Crystal	Case	Method	Remark	IR intensity per cell with the field normal to the surface [km/mol]
Q³ α-cristobalite SiO₂(101) surface (4.9 SiOH nm⁻²)	band of the antisymmetric Hf-Cl stretch of Cl bonded to Hf (mixed with the skeletal bend at Hf bonded to two Cl and three O; 2 modes per cell) at the reacting site after the step O-HfCl3* + iPrOH → O-HfCl2(OiPr)* + HCl (earlier: HfCl4 binds at O-H and loses Cl as HCl), in-plane cell area of 1.6 nm²	rev-vdW-DF2	not checked against measurements; the product may have lower forms; less sure, as it couples to atoms that were held	10